Computed values

Li2VOF4 (Cmcm) was studied in PBE+U, where its E_f equals -3.1 eV atom⁻¹. lead metagermanate (PbGeO₃) (Cmcm) was studied in rev-vdW-DF2 (remark: doubtful: it includes the strain energy of another functional's geometry), where its E_f equals -1.5 eV atom⁻¹. InCu₂La₂ (P4/mbm) was studied in PBE+D3, where its E_f equals -0.3 eV atom⁻¹. ordered LiTa₀.₅Nb₀.₅O₃ (C2) was studied in SevenNet-l3i5+D3(BJ) (machine-learned potential), where its E_f equals -2.6 eV atom⁻¹. TaK₂SbO₆ (P4/mmm) was studied in DFT (PBE), where its E_f equals -2.1 eV atom⁻¹. Within r2SCAN+rVV10, SnHfSr₂O₆ (I4/m) (remark: doubtful: it includes the strain energy of another functional's geometry) is found to have an E_f of -3.2 eV atom⁻¹. Within DFT (PBE), CuNb₂ (P4/mmm) is found to have an E_f of 0.6 eV atom⁻¹. InLiCs₂I₆ (P4/mmm) was studied in PW91 (remark: doubtful: it includes the strain energy of another functional's geometry), where its E_f equals -1.3 eV atom⁻¹. Within DFT (PBE), cubic PTO (remark: doubtful: it includes the strain energy of another functional's geometry) is found to have an E_f of -2.3 eV atom⁻¹. Measurements on PbTiO3 (P4mm) find a formation enthalpy of -1195 kJ/mol, or -2.4765 eV/atom (298 K). BiVO4 (Cmmm) was studied in DFT (PBEsol), where its E_f equals -1.7 eV atom⁻¹. WPI (P6̄m2) was studied in rev-vdW-DF2, where its E_f equals 0.2 eV atom⁻¹. HfZr2TiN4 (Imma) (Imma order with 46% unlike pairs) was studied in PET-OMAD-S (machine-learned potential), where its E_f equals -1.9 eV atom⁻¹. ScSbSe₂Te (R3m) was studied in optB88-vdW, where its E_f equals -0.9 eV atom⁻¹. ordered In₀.₅Ga₀.₅P₀.₅Sb₀.₅ (Cm) was studied in WC (remark: doubtful: it includes the strain energy of another functional's geometry), where its E_f equals -0.1 eV atom⁻¹. NbTa₂VO₈ (Pm) was studied in DFT (PBEsol), where its E_f equals -2.7 eV atom⁻¹. ScGe₂TaS₆ (Fm3̄m) was studied in DFT (PBE) (remark: doubtful: it includes the strain energy of another functional's geometry), where its E_f equals -0.4 eV atom⁻¹. HfTiOs2As2 (Amm2) was studied in PET-OMat-S (machine-learned potential), where its E_f equals -0.5 eV atom⁻¹. Within PET-MAD-S 1.6 (machine-learned potential), ZnGeSn₂P₄ (I4̄) is found to have an E_f of 0.0 eV atom⁻¹. Within DFT (PBEsol), Ca2Mn3O8 (C2/m) is found to have an E_f of -2.3 eV atom⁻¹. Within SevenNet-0 (machine-learned potential), TaHfO₄ (P4̄m2) is found to have an E_f of -3.0 eV atom⁻¹. VScSi (Pnma) was studied in DFT (PBE), where its E_f equals -0.6 eV atom⁻¹. ordered Zr₀.₅Hf₀.₅O₂ (R3̄m) was studied in DFT (PBE), where its E_f equals -3.5 eV atom⁻¹. Within rev-vdW-DF2, Cu₃MgO₄ (P4mm) is found to have an E_f of -1.1 eV atom⁻¹. Within DFT (r2SCAN), AgW (Cmmm) is found to have an E_f of 0.7 eV atom⁻¹. Ru₃MoLi₄P₄ (Amm2) was studied in DFT (PBE), where its E_f equals -0.6 eV atom⁻¹. Within vdW-DF-cx, InY₃N₄ (R3̄m) is found to have an E_f of -1.7 eV atom⁻¹. Within DFT (PBE), V₇Ta₃Ge₆ (P6̄2m) (remark: doubtful: it includes the strain energy of another functional's geometry) is found to have an E_f of -0.4 eV atom⁻¹. Sc2GaN3 (P4/mmm) was studied in AM05 (remark: doubtful: it includes the strain energy of another functional's geometry), where its E_f equals -1.5 eV atom⁻¹. MgZnGe2O6 (Cm) was studied in DFT (PBEsol), where its E_f equals -1.9 eV atom⁻¹. ordered Ba₀.₅Sr₀.₅Mo₀.₅W₀.₅O₄ (I4̄) was studied in BLYP, where its E_f equals -2.8 eV atom⁻¹. Within PW91, ordered In₀.₅Sc₀.₅N (P3m1) (remark: doubtful: it includes the strain energy of another functional's geometry) is found to have an E_f of -0.8 eV atom⁻¹. Within PET-OMat-S (machine-learned potential), Sn₂NiAg₅ (Pmm2) is found to have an E_f of 0.0 eV atom⁻¹.